Computed values

rev-vdW-DF2 run on bare Cu(111) surface, band of the bend of CH bonded to two C and Ru (the 5th highest in wavenumber of 6 such; 2 modes per cell) at the reacting site after the step RuCp2 → Ru(C5H5)* + C5H5*, 0.9 nm² per periodic cell (remark: not checked against measurements; the product may have lower forms) finished: integrated IR absorption intensity per cell, polarised along the surface normal = 0.1 km/mol
HSE06 run on cubic Y2O3 in Ia-3, Ca on Y's site next to a vacancy of O, charge 0, spin 1/2, on the Y site with 6 O at a mean 2.28 Å, about C1 symmetry, nucleus: O with 4 Y at 2.26 to 2.33 Å, 2.3 Å from the atom with the most spin finished: ¹⁷O A_iso = -8.76 MHz, ¹⁷O dipolar hyperfine coupling T (A∥ = a_iso + 2T) = -1.85 MHz, ¹⁷O nuclear quadrupole coupling e²Qq/h = -0.99 MHz, quadrupole asymmetry parameter = 0.57, Voronoi atomic spin population ρ = 0.035 electrons, atomic s spin population ρs (PAW sphere) = 0.001 electrons
HSE06 run on theta-alumina, N–N complex (NO–NO), charge +1, spin 1/2, on the O site with 3 Al at a mean 1.79 Å and the O site with 3 Al at a mean 1.79 Å, about C2h symmetry, nucleus: O with 3 Al at 1.76 to 1.88 Å, 2.96 Å from the atom with the most spin, mean of 4 alike (remark: this charge is never the stable one) finished: principal component of A(¹⁷O) with the smallest absolute value = 0.60 MHz, ¹⁷O A-tensor eigenvalue of intermediate magnitude = 0.71 MHz, largest-magnitude principal value of the ¹⁷O hyperfine tensor = -3.21 MHz, core-polarisation term of the isotropic ¹⁷O HFCC = 0.92 MHz
rev-vdW-DF2 run on Si₃H₈ on Si-terminated tetragonal WSi₂(112) with 6.4 preadsorbed Br atoms per nm², slab cell with a surface area of 1.24 nm² (remark: this method missed its lab check on clean surfaces; the surface itself rearranges; the layer has a lower arrangement that the search missed) finished: Ead (negative = bound) = -0.44 eV, adsorption energy relative to that on the clean surface (positive = destabilized) = 0.10 eV
r2SCAN run on amorphous In-Ga-Zn oxide (In:Ga:Zn = 3:2:1), In atom (bonded to 5 O; 3.67 Å from the defect) at interstitial H (charge +1; as a hydroxyl; nearest metals In at 2.5 Å, Zn at 2.5 Å, Zn at 2.8 Å, In at 2.9 Å and In at 3.0 Å) (remark: not checked against measurements; a learned potential made the glass; without the cell's charged background, about 0.2 eV higher per unit of positive charge; with the core hole its sign may differ) finished: In 1s XPS binding energy shift (initial-state approximation) referenced to the mean of all In sites in the defect-free film = 0.01 eV, In 1s binding energy shift in the initial-state approximation, relative to the same atom without the defect = -0.16 eV
r2SCAN run on 3C-SiC (F-43m) with Pb on 6.25% of the C sites (3.0×10²¹ cm⁻³), periodic array of neutral dopants, at the undoped r2SCAN lattice, no spin-orbit coupling (remark: not checked against measurements; the doped cell is a semimetal; the valence band edge is ill-defined) finished: doping-induced shift of the lowest sublevel of the split valence band edge = -0.621 eV, spectral weight of the lowest VBM-derived level = 60 %, energy of the second-lowest VBM-derived level in the doped crystal relative to the undoped VBM = 1.386 eV, spectral weight of the second-lowest sublevel of the split valence band edge = 32 %
PBEsol ΔSCF on r2SCAN+rVV10 geometries run on Ir(111), with a quarter layer of O in fcc hollows (2×2), surface Ir atom (bonded to O and 9 Ir, and to C of the adsorbate; 1.0 Å below the adsorbate-free surface's top heavy atom) beside intact adsorbed CoCp(CO)2, coverage 0.98 per nm² (remark: its lab check passed, but had no case like this; at best metastable, as a reacted form is lower; a bond of the surface opens) finished: binding energy of the Ir 4f7/2 photoemission line (zero at the Fermi level, calibrated using one measured line) = 61.04 eV, binding energy offset of the iridium 4f7/2 photoemission peak from the substrate's own peak = 0.23 eV
r2SCAN ΔSCF on r2SCAN+rVV10 geometries run on SiO₂(101) (α-cristobalite, single SiOH: 4.9 nm⁻²), O atom (in C2CoNO3; bonded to C; one of 2 alike) of the adsorbed product of the step Co(CO)3(NO) → Co(CO)2(NO)* + CO, adsorption density 0.61 nm⁻² (remark: its lab check passed, but had no case like this; the product may have lower forms) finished: BE(O 1s) relative to E_vac of the surface prior to adsorption (single-line experimental calibration) = 539.09 eV, binding energy offset of the oxygen 1s photoemission peak from the substrate's own peak = 1.11 eV, initial-state O 1s chemical shift referenced to the substrate signal = 1.50 eV, core-hole screening contribution to the O 1s BE shift relative to the substrate signal = -0.39 eV
G0W0@ωB97X-D3(BJ)//ωB97X-D3(BJ) run on gaseous SiCpCl2, name: dichloro(cyclopentadienyl)silicon (remark: not checked against measurements) finished: EB of occupied level 25 (numbered from the HOMO, degenerate levels grouped) = 26.9 eV
HSE06 on r2SCAN geometries run on amorphous In-Zn oxide (In:Zn = 2:1), In atom (bonded to 5 O at 2.09 to 2.17 Å), defect-free, quenched sample 4 (remark: such values missed their lab check, which had only other elements; a learned potential made the glass) finished: QCC C_Q for In-115 = 258 MHz
DD-r2SCAN run on zinc-blende GaP in F-43m, vacancy of Ga, net spin 2 μB at charge -1 and 1 μB at charge -2 (remark: such values missed their lab check) finished: classical (Franck-Condon) emission energy for radiative electron capture at charge -1 = 1.23 eV, vertical photoionisation energy for electron release from charge state -2 = 1.66 eV, vertical emission energy for radiative hole capture at charge state -2 = 0.70 eV, vertical photoionization energy for hole emission from charge state -1 = 1.12 eV
HSE06 run on tetragonal SrTiO3 in I4/mcm, Ir on Ti's site, charge +2, spin 3/2, about C1 symmetry, nucleus: O with 2 Ti at 1.91 to 2.01 Å and 2 Sr at 2.70 to 2.72 Å, 4.31 Å from the atom with the most spin, mean of 6 alike (remark: some of the distortion may be the host's own) finished: principal component of A(¹⁷O) with the smallest absolute value = 0.17 MHz, ¹⁷O A-tensor eigenvalue of intermediate magnitude = 0.20 MHz, largest-magnitude principal value of the ¹⁷O hyperfine tensor = -1.36 MHz, core-polarisation term of the isotropic ¹⁷O HFCC = 0.35 MHz
r2SCAN+rVV10 run on initially bare Ru(10-10), after adsorbing 2.2 H per nm², removal of one surface atom as Ru(g), 0.92 nm² cell (remark: not checked against measurements; an upper bound; its electronic state is in doubt; r2SCAN+rVV10's magnetism here may be an artefact) finished: E_removal (easiest site found, any ligands from the surface) = 7.95 eV
transition-state theory with Eckart tunneling on PBE0-D3(BJ)//ωB97X-D3(BJ) run on gas-phase abstraction Sc(Me-amd)3 + H → Sc(CH3NC(CH3)NCH2)(Me-amd)2 + H2, Me-amd: N,N'-dimethylacetamidinate (remark: not checked against measurements) finished: log₁₀ of the second-order rate constant (cm³ molecule⁻¹ s⁻¹) in the infinite-pressure limit at 100 °C = -9.9, log₁₀ of the second-order rate constant (cm³ molecule⁻¹ s⁻¹) in the infinite-pressure limit at 200 °C = -10.0, log₁₀ of the second-order rate constant (cm³ molecule⁻¹ s⁻¹) in the infinite-pressure limit at 300 °C = -10.0, log₁₀ of the second-order rate constant (cm³ molecule⁻¹ s⁻¹) in the infinite-pressure limit at 400 °C = -10.0
r2SCAN+rVV10 run on (0001) surface of β-Si₃N₄ bearing 6.0 NH₂ and 6.0 NH per square nanometer, band of the Si-N stretch of NH2 bonded to Si (3 modes per cell) at the reacting site before the step N-H* + Si(nPr)(OMe)3 → N-Si(nPr)(OMe)2* + MeOH, 1.5 nm² per periodic cell (remark: such values missed their lab check in r2SCAN+rVV10) finished: intensity-weighted mean harmonic frequency = 835 cm-1, harmonic wavenumber after deuteration (H → D) = 794 cm-1
ωB97X-D3(BJ) run on WCl₅ + CH₃CH₂OH → W(CH₃CH₂O)Cl₄ + HCl TS (protolysis, gas phase), doublet-state reaction finished: imaginary frequency ν‡ (absolute value) = 879 cm-1, net charge of the first reactant fragment from Hirshfeld population analysis = -0.12 e, Nα − Nβ on the first reactant fragment = 1.00
PBE0-D3(BJ)/SMD//B3LYP-D4 run on the aqueous cleavage of the Si-O bond of Si(OSiH3)F2-OSiH3 (a cluster model of SiO2) by F⁻, 2 further explicit waters, etchant at 1 mol/L, an alternative to the lowest path found, associative path (remark: this method missed its lab check; rough, as a constrained structure stands in for a saddle) finished: Gibbs free energy barrier at 25 °C (largest rise from the reactants or any preceding minimum) = 61.0 kJ mol⁻¹
ωB97X-D3(BJ) run on the product complex of the gas-phase ligand exchange SiHCl2CH3 + Al(CH3)3 → SiCl2(CH3)2 + AlH(CH3)2, singlet finished: Si-H internuclear distance for the bond broken in going from reactants to products = 3.20 angstrom, Mayer bond order for the silicon–hydrogen bond that undergoes cleavage in the reaction = 0.03, Al-C internuclear distance for the bond broken in going from reactants to products = 4.14 angstrom, Mayer bond order for the aluminum–carbon bond that undergoes cleavage in the reaction = 0.00, Si-C bond distance (bond that forms during the reaction) = 1.84 angstrom, Mayer bond order of the Si–C bond formed in the reaction = 1.19
r2SCAN run on amorphous GaZnO_x (Ga/Zn = 1/1), O atom (bonded to 2 Ga and 1 Zn at 1.81 to 2.01 Å), defect-free, melt-quenched sample 4 (remark: such values missed their lab check; a learned potential made the glass; the sign means little, as η is near 1) finished: NQCC C_Q for ¹⁷O = 4.93 MHz, η (EFG) = 0.92
harmonic transition-state theory on RPBE//rev-vdW-DF2 run on the reaction MoBr4* + H* → MoBr3* + HBr* on Mo(110) precovered with 10.7 H per nm², 1.12 nm² cell (remark: it may split as it lands; the barrier may be too high, as the path starts above the reactants' lowest state; no saddle, and the path may rise further; may be too fast, as any rise to the separated fragments isn't counted) finished: base-10 logarithm of the per-site forward rate constant in s⁻¹ at 200 °C and unit coverages = -17.1, base-10 logarithm of the per-site forward rate constant in s⁻¹ at 300 °C and unit coverages = -11.6, base-10 logarithm of the per-site forward rate constant in s⁻¹ at 400 °C and unit coverages = -7.7
ωB97M-V//ωB97X-D3(BJ) run on SiH(CH₃)₃ + SiHCl → CH₃SiH(CH₃)SiHClCH₃ (insertion, gas phase) finished: enthalpy change of the reaction at 298 K = -180.4 kJ mol⁻¹, Gibbs free energy of the products relative to the reactants at 100 °C and 1 bar = -122.6 kJ mol⁻¹, Gibbs free energy of the products relative to the reactants at 200 °C and 1 bar = -106.3 kJ mol⁻¹, Gibbs free energy of the products relative to the reactants at 300 °C and 1 bar = -90.1 kJ mol⁻¹, Gibbs free energy of the products relative to the reactants at 400 °C and 1 bar = -74.0 kJ mol⁻¹
r2SCAN ΔSCF run on amorphous InGaZnO_x (In/Ga/Zn molar ratio 2/1/2), Ga atom (neighbours O at 1.80, 1.83, 1.86 and 1.89 Å; nearest metal Zn at 3.06 Å), defect-free, melt-quenched sample 7 (remark: not checked against measurements; a learned potential made the glass) finished: core-electron binding energy shift ΔCEBE of Ga 2p from the Ga mean in the defect-free film = 0.12 eV
HSE06 on r2SCAN geometries run on amorphous InZnO_x (In/Zn = 1/2), O atom (bonded to 3 In and 1 Zn; 3.21 Å from the defect) at an O vacancy with two H 4.1 and 4.2 Å away (charge 0; as two H on metals; the missing O was bonded to 4 In; the metals nearest to the vacant site are In at 2.3 Å, In at 2.6 Å, In at 2.6 Å, In at 2.8 Å and Zn at 3.0 Å) (remark: such values missed their lab check; a learned potential made the glass) finished: NQCC C_Q for ¹⁷O = 2.64 MHz
r2SCAN+rVV10 run on Si₀.₅Ge₀.₅(100) with Si–OH and Ge–H on every dimer, alternating sides along the dimer row, F atom (in F6Mo; bonded to Mo; accepting an H bond from O; one of 5 alike) of reacted MoF6 (split into F5Mo (on Ge) and F (on Si)), adsorption density 0.82 nm⁻² (remark: one random arrangement of the alloy; other products may be lower) finished: r(F-Mo) = 1.89 angstrom, H···A distance as acceptor A in O–H···A = 1.87 angstrom, height along the surface normal, measured from the adsorbate-free slab's topmost heavy atom = 0.8 angstrom
HSE06 run on H interstitial near the interface between HfO₂/SiO₂ and Si₀.₇₅Ge₀.₂₅(001) strained to Si, 0.3 Å into the amorphous SiO2 from interface 4, the lower (001) face of Si0.75Ge0.25 against SiO2, bonded to 1 O at charge +1, bonded to 1 Si at charge -1 (remark: one site in one model; its depth differs with its charge) finished: total spin moment in charge state -1 = 0.00 Bohr magnetons, nearest-neighbor distance of the H atom, to Si, charge state -1 = 1.461 angstrom, partial charge of the hydrogen atom from intrinsic atomic orbitals, charge state -1 = -0.16 e
r2SCAN+rVV10 run on C(100)-(2×1) diamond surface bearing two H per surface dimer, one on each atom, etch step (*C)2(*CH)CH + HF(g) → (*C)(*CH)CHF + *CH (HF breaking the C-C back bond), A_cell = 1.01 nm² (remark: not checked against measurements) finished: energy change on adsorption of the intact reactant (negative if bound) = -0.14 eV, energy change on forming the product from the separated reactants = 3.33 eV
ωB97M-V//ωB97X-D3(BJ) run on gaseous AlMe2(PH3), name: dimethyl(phosphine)aluminium (remark: not checked against measurements) finished: EA (adiabatic, anion made up of loosely associated fragments) = 0.72 eV, vertical detachment energy (VDE) of the anion as a loosely bound fragment complex = 1.29 eV
LAK on r2SCAN geometries run on InGaZnO₄ (amorphous, low density, 5.53 g/cm³), O vacancy with one H 2.1 Å away (charge 0; as H on metal; the missing O was bonded to 2 In and 1 Zn; the metals nearest to the vacant site are In at 2.1 Å, In at 2.1 Å, Zn at 2.4 Å, Zn at 3.6 Å and Zn at 3.6 Å) (remark: not checked against measurements; a learned potential made the glass; the structure isn't a minimum in HSE06; it may ionize in a larger cell; this form is never the stable one in HSE06) finished: rms EPR linewidth ΔB_rms (whole pattern, In, Ga and H hyperfine structure) = 356.1 mT, standard deviation of the complete electron paramagnetic resonance line shape from hyperfine coupling to all indium, gallium and hydrogen nuclei but the single largest contributor = 138.3 mT, spin participation number divided by the number of atoms in the cell (N ≈ 170) = 0.050
r2SCAN run on amorphous InZnO_x (In/Zn = 1/5), O atom (bonded to 2 In and 2 Zn; 2.47 Å from the defect) at an O vacancy holding two H (charge 0; as two H on metals; the missing O was bonded to 2 In and 2 Zn; nearest metals Zn at 1.9 Å, In at 2.2 Å, In at 2.5 Å, Zn at 2.7 Å and Zn at 3.6 Å) (remark: such values missed their lab check; a learned potential made the glass) finished: NQCC C_Q for ¹⁷O = 2.62 MHz, η (EFG) = 0.83
r2SCAN on PBEsol geometries run on calcium disilicide (CaSi₂) in R3̄m, rhombohedral, silicon atoms randomly occupying calcium lattice sites, concentration 18% on the calcium sublattice, 6.1 per 100 sites overall (remark: many defects may have changed form on relaxing; not fully relaxed) finished: rough proportion of the projected density of states (PDOS) at the Fermi energy due to calcium = 37 %, rough proportion of the projected density of states (PDOS) at the Fermi energy due to silicon = 63 %
r2SCAN ΔSCF run on CaF2 in Fm-3m, La on Ca's site next to Na on Ca's site, charge 0, atom: F with 3 Ca at 2.40 Å and 1 La at 2.41 Å, 2.4 Å from the defect (remark: such values missed their lab check, which had only other elements) finished: binding-energy shift of the F 1s photoemission peak from its position in the defect-free material = 0.50 eV, F 1s initial-state CLS vs. defect-free bulk = 0.65 eV, final-state relaxation contribution to the F 1s BE shift from the perfect-lattice value = -0.15 eV
rev-vdW-DF2 run on bare La₂O₃(0001) in its hexagonal phase, band of the symmetric N-C stretch of CH3 bonded to N (one mode per cell) at the reacting site after the step SiMe3(NMe2) → SiMe3* + NMe2*, 1.2 nm² per periodic cell (remark: such values missed their lab check in r2SCAN+rVV10; the product may have lower forms) finished: harmonic vibrational wavenumber ν̃ = 886 cm-1